amorphous InGaZnO4 of low density (4.75 g/cm³), O atom (bonded to 3 In; 3.41 Å from the defect) at an O vacancy holding one H (charge -1; as H on metal; the missing O was bonded to 2 In and 1 Ga; nearest metals Ga at 1.9 Å, In at 2.0 Å, In at 2.2 Å, Zn at 3.3 Å and Zn at 3.4 Å) by DFT (r2SCAN) (remark: not checked against measurements; a learned potential made the glass; the structure isn't a minimum in HSE06; metals trap two of the electrons, and in HSE06 such forms are almost never as stable as charge +1; without the cell's charged background, about 0.2 eV higher per unit of positive charge; with the core hole its sign may differ) → initial-state O 1s binding-energy shift (relative to its element's mean in the defect-free film) 0.41 eV, initial-state O 1s binding-energy shift (relative to the same atom without the defect) -0.13 eV
amorphous In-Ga-Zn oxide (In:Ga:Zn = 2:1:1), O atom (bonded to 2 In, 1 Ga and 1 Zn; 2.71 Å from the defect) at an O vacancy holding one H (charge +1; as H on metal; the missing O was bonded to 1 In, 1 Ga and 1 Zn; nearest metals Ga at 1.7 Å, Zn at 2.1 Å, In at 2.1 Å, In at 3.6 Å and In at 3.8 Å) by DFT (r2SCAN) (remark: not checked against measurements; a learned potential made the glass; without the cell's charged background, about 0.2 eV higher per unit of positive charge; with the core hole its sign may differ) → initial-state O 1s binding-energy shift (relative to its element's mean in the defect-free film) 0.16 eV, initial-state O 1s binding-energy shift (relative to the same atom without the defect) -0.04 eV
amorphous form of In2O3, O atom (bonded to 3 In; to 4 In without the defect; 2.99 Å from the defect) at an O vacancy holding one H (charge +1; as H on metal; the missing O was bonded to 4 In; nearest metals In at 2.2 Å, In at 2.2 Å, In at 2.4 Å, In at 2.6 Å and In at 3.6 Å) by DFT (r2SCAN) (remark: not checked against measurements; a learned potential made the glass; includes a lasting rearrangement of the glass; without the cell's charged background, about 0.2 eV higher per unit of positive charge; with the core hole its sign may differ) → initial-state O 1s binding-energy shift (relative to its element's mean in the defect-free film) 0.05 eV, initial-state O 1s binding-energy shift (relative to the same atom without the defect) -0.20 eV